PBEsol (partly with r2SCAN force constants) + T-matrix gives Bi on C's site in 4H-SiC (P63mc) (4H polytype, hexagonal (h) C site, charge +1) (remark: not checked against measurements; the defect's scattering is probably a little low; a weak resonance can come from the cell's size; from a small supercell, whose images affect the defect strongly) a frequency of resonant phonon scattering of 2.9 THz.
PBEsol (partly with r2SCAN force constants) + T-matrix predicts that La on a lattice site (LaC) in C (Fd-3m, cubic) (net charge -1 e) (remark: not checked against measurements; from a small supercell, whose images affect the defect strongly) has a frequency of resonant phonon scattering of 4.0 THz.
r2SCAN + T-matrix predicts that Hf on B's site in BN (F-43m) (charge +1) (remark: not checked against measurements; the defect's scattering is probably a little low; a weak resonance can come from the cell's size) has a frequency of resonant phonon scattering of 3.6 THz.
r2SCAN + T-matrix gives an interstitial F atom (F_i) in GaAs (net charge -1 e) (remark: not checked against measurements; the defect's scattering is probably a little low; a weak resonance can come from the cell's size) a frequency of resonant phonon scattering of 1.1 THz.